{"compound": "gas-phase reaction Hf(CH3)2Cp2 + cyclo[NHSiH2NHSiH2] → Hf(NHSiH2NHSiH2(cyclo[CHCHCHCHCH]))(CH3)2Cp", "system": "second reactant: a molecular model of a silazane ring of two Si; surface modeled: silicon nitride", "method": "transition-state theory with Eckart tunneling on ωB97M-V//ωB97X-D3(BJ)", "remark": "not checked against measurements; another of the model's groups binds in the highest saddle, which may lie too low; a structure keeps a stray imaginary mode; part of the path wasn't followed, so the barrier may be higher", "log10 of the ratio of reaction rate to collision rate at 100 °C in the high-pressure limit": -19.8, "log10 of the ratio of reaction rate to collision rate at 200 °C in the high-pressure limit": -17.0, "log10 of the ratio of reaction rate to collision rate at 300 °C in the high-pressure limit": -15.3, "log10 of the ratio of reaction rate to collision rate at 400 °C in the high-pressure limit": -14.0}
{"compound": "TiN(111), with a full layer of O in the places of the next N, and H on one O in three", "system": "reaction Mo(MeCp)(CO)2(NO) → Mo(MeCp)(CO)(NO)* + CO (Mo(MeCp)(CO)2(NO) = dicarbonyl(methylcyclopentadienyl)(nitrosyl)molybdenum), 0.93 nm² cell, gas at 10 Pa", "method": "transition-state theory on rev-vdW-DF2//r2SCAN+rVV10", "remark": "this method missed its lab check on sticking probabilities; with estimated vibrations", "decadic logarithm of the rate coefficient in s⁻¹ for reaction out of the adsorbed state at 250 °C": -4.7}
{"compound": "the gas-phase dissociative ionization e⁻ + SbHMe → SbH⁺ + CH3 + 2 e⁻", "method": "PBE0-D3(BJ)//ωB97X-D3(BJ)", "remark": "not checked against measurements", "thermodynamic threshold (T = 0 K) [eV]": 10.92}
{"compound": "incorporated water (one molecule, as H2O or two hydroxyls) in InGaZnO₄ glass cooled at 3 K ps⁻¹", "system": "at a site beside a void where it rests at charge 0 as two hydroxyls, with O bonded to Ga at 1.91 Å, Zn at 2.01 Å, Zn at 2.09 Å, and O bonded to Ga at 2.01 Å, In at 2.26 Å", "method": "hybrid DFT (HSE06)", "remark": "a learned potential made the glass; not checked against measurements, and a related check on crystals missed; one site in one model", "energy difference ΔE (two hydroxyls minus intact molecule) [eV]": -1.19}